Calculated properties

| Formula | Space group | Method | Result |
|---|---|---|---|
| Sr2CaAg6 | P6/mmm, no. 191 | r2SCAN | plasma energy 5.19 eV; RMS Fermi velocity 8.68 ×10⁵ m/s; ρλ 16.4 ×10⁻¹⁶ Ω m²; lowest plasma frequency ω_p 4.22 eV; maximum plasma energy ħω_p 5.61 eV; electrical resistivity times electron mean free path (ρ·λ) for transport along the best axis 14.3 ×10⁻¹⁶ Ω m² |
| Na3Pt4Ge4 | I-43m, no. 217 | r2SCAN | C_abs/V of a small sphere in water (400–700 nm) 18 μm²/μm³; C_abs/V of a small sphere in water (700–1350 nm) 6.6 μm²/μm³ |